At the DD-r2SCAN + one-dimensional multiphonon theory with HSE06 coupling level, substitutional P on the O site in IGZO [P2/m, No. 10] (with its cations ordered, on the O site with 3 In + 1 Zn neighbours at a mean 2.12 Å, net spin 1 μB at charge +4 and 0 μB at charge +3) (remark: it has rearranged away from the named sites; one charge is never the lowest (negative U); an unsure charge correction; one vibration describes it poorly; from an extrapolated curve; near or past the s-wave limit, so it only shows fast capture; such values missed their lab check badly, and real capture can be far faster) shows a direct non-radiative multiphonon capture cross-section for electrons at 300 K, defect initially in charge state +4 of 5.3e-13 cm².
According to HSE06 + one-dimensional multiphonon theory, interstitial C in β-Si3N4 [P63/m] (net spin 2 μB at charge 0 and 1 μB at charge -1) (remark: from an extrapolated curve; other routes probably dominate; near or past the s-wave limit, so it only shows fast capture; such values missed their lab check badly, and real capture can be far faster) has a direct multiphonon-emission cross section for valence-band hole capture at 300 K, q = -1 of 1.2e-15 cm², a direct multiphonon-emission cross section for valence-band hole capture at 150 K, q = -1 of 1.8e-15 cm², a direct multiphonon-emission cross section for valence-band hole capture at 450 K, q = -1 of 1.2e-15 cm², a hole capture coefficient C_p at 300 K by direct multiphonon capture, initial charge state -1 of 1.4e-08 cm³/s and an activation energy of the hole capture cross section near 300 K for charge state -1 of -0.01 eV.
At the r2SCAN + one-dimensional multiphonon theory with HSE06 coupling level, a substitutional Cl dopant in diamond cubic silicon (net spin 1 μB at charge +2 and 0 μB at charge +1) (remark: the spin is unsure; may be a broken-symmetry spin state; one charge would lose its carrier to a band; such values missed their lab check badly, and real capture can be far faster) shows a direct multiphonon-emission cross section for valence-band hole capture at 300 K, q = +1 of 1.5e-16 cm².
According to DD-r2SCAN + one-dimensional multiphonon theory with HSE06 coupling, a defect pair of substitutional B on the Ge site and a Si vacancy in zinc-blende Si0.5Ge0.5 [F-43m, No. 216] (an ordered alloy, net spin 2 μB at charge -1 and 1 μB at charge -2) (remark: the spin is unsure; the pair isn't bound at some charges; the carrier changes its orbital on the way; from an extrapolated curve; other routes probably dominate; such values missed their lab check badly, and real capture can be far faster) has a direct multiphonon-emission cross section for valence-band hole capture at 300 K, q = -2 of 5.2e-24 cm².
At the HISS + one-dimensional multiphonon theory with HSE06 coupling level, Hf on Si's site next to interstitial H in α-quartz SiO2 [P3221] (net spin 1 μB at charge 0 and 0 μB at charge -1, in a metastable form at charge 0) (remark: one charge is never the lowest (negative U); one vibration describes it poorly; other routes probably dominate; depends on where the coupling is taken; such values missed their lab check badly, and real capture can be far faster) shows a direct multiphonon-emission cross section for valence-band hole capture at 300 K, q = -1 of 3e-21 cm².
At the HSE06 + one-dimensional multiphonon theory level, substitutional Pb on the Hf site in monoclinic hafnia [P21/c, No. 14] (net spin 1 μB at charge +1 and 0 μB at charge 0) (remark: the host also self-traps holes; from an extrapolated curve; near or past the s-wave limit, so it only shows fast capture; such values missed their lab check badly, and real capture can be far faster) shows a direct multiphonon-emission cross section for valence-band hole capture at 300 K, q = 0 of 4.8e-16 cm², a direct multiphonon-emission cross section for valence-band hole capture at 150 K, q = 0 of 3.6e-17 cm², a direct multiphonon-emission cross section for valence-band hole capture at 450 K, q = 0 of 1.5e-15 cm², a hole capture coefficient C_p at 300 K by direct multiphonon capture, initial charge state 0 of 3.1e-09 cm³/s and an activation energy of the hole capture cross section near 300 K for charge state 0 of 0.09 eV.
At the DD-r2SCAN + one-dimensional multiphonon theory with HSE06 coupling level, substitutional Ta on the Ga site in wurtzite gallium nitride [P63mc, No. 186] (net spin 0 μB at charge +2 and 1 μB at charge +1) (remark: other routes probably dominate; such values missed their lab check badly, and real capture can be far faster) shows a direct non-radiative multiphonon capture cross-section for electrons at 300 K, defect initially in charge state +2 of 1.9e-14 cm².
According to HISS + one-dimensional multiphonon theory with HSE06 coupling, substitutional Cl on the C site in 4H-silicon carbide [P63mc, No. 186] (on the hexagonal site of C, net spin 0 μB at charge +1 and 1 μB at charge 0) (remark: the spin is unsure; from an extrapolated curve; near or past the s-wave limit, so it only shows fast capture; such values missed their lab check badly, and real capture can be far faster) has a direct non-radiative multiphonon capture cross-section for electrons at 300 K, defect initially in charge state +1 of 2.3e-13 cm².